Formula	Symmetry	Theory	Remark	Formation energy [eV/atom]	measured
TaFe2Ga	Fm-3m	RPA@PBEsol	doubtful: it includes the strain energy of another functional's geometry	-0.3	-
ordered In0.25Ga0.5Al0.25Sb	Amm2	PET-MAD-S 1.6 (machine-learned potential)	-	-0.2	-
MgCeCo2P2	P-3m1	hybrid DFT (HSE06)	doubtful: it includes the strain energy of another functional's geometry	-0.7	-
MgZn5S2Se2Te2	P1	AM05	doubtful: it includes the strain energy of another functional's geometry	-0.6	-
Pd3Ag3Sn2	P-6m2	hybrid DFT (HSE06)	-	-0.3	-
Na2GeMoN4	I-4	PET-OMat-S+D3(BJ) (machine-learned potential)	-	-0.5	-
ordered Pd5Mg0.5Zn0.5	C2/m	DFT (r2SCAN)	-	-0.3	-
Zr2TiNi	P4/mmm	DFT-LDA	-	-0.2	-
RhIrNi2Al4	Pmm2	MACE-MPA-0 (machine-learned potential)	-	-0.8	-
Ni2ZnGe	Fm-3m	DFT (PBEsol)	-	-0.3	-
Ni2Sn3	P63/mmc	hybrid DFT (HSE06)	doubtful: it includes the strain energy of another functional's geometry	-0.2	-
Ir2ZnSi	P4/mmm	r2SCAN+SOC	-	-0.5	-
ordered In0.5Ga0.5P0.5Sb0.5	Cc	hybrid DFT (HSE06)	-	-0.3	-
K3NbO4	Imm2	SCAN+rVV10	-	-2.4	-
AgInSe2	R-3m	rMS-RPBEl	-	-0.2	AgInSe2 (I-42d): formation enthalpy -241.8 kJ/mol
Cs2AuCl	Cmcm	r2SCAN+D3(BJ)	doubtful: it includes the strain energy of another functional's geometry	-1.3	-
BiInSb2Te6	Imm2	optB86b-vdW	doubtful: it includes the strain energy of another functional's geometry	-0.1	-
ordered Cd0.4Hg0.6S0.6Se0.4	Imm2	r2SCAN+D3(BJ)	-	-0.5	-
Ti3Zn2Ga	P4/mmm	DFT (r2SCAN)	-	-0.3	-
GaBP2	P-4m2	DFT (r2SCAN)	-	-0.3	-
ordered GaP0.5Sb0.5	I-42d	DFT-LDA	doubtful: it includes the strain energy of another functional's geometry	-0.2	-
HfZr2Se3S3	P1	HSE06+D3(BJ)	-	-1.7	-
CaHf2Ir2	I4/mmm	rSCAN	-	-0.9	-
Ta4Co7Rh	P-1	DFT (r2SCAN)	-	-0.1	-
Li2CaSi	F-43m	DFT (PBEsol)	-	-0.3	-
Cs4BeAs2	R-3m	DFT (PBEsol)	-	-0.4	-
ZnHfN2	R-3m	DFT (r2SCAN)	-	-1.2	-
Cs2PbCl2Br2	I4/mmm	DFT-LDA	doubtful: it includes the strain energy of another functional's geometry	-1.7	-
Ti2PtPd	Cmmm	hybrid DFT (HSE06)	doubtful: it includes the strain energy of another functional's geometry	-0.8	-
ordered Sr2Zn0.5Cd0.5	Cmmm	AM05	doubtful: it includes the strain energy of another functional's geometry	-0.1	-
Ti3MoCN3	Pmm2	DFT (r2SCAN)	-	-1.4	-
Cs2RbI3	P-3m1	mBEEF	-	-1.9	-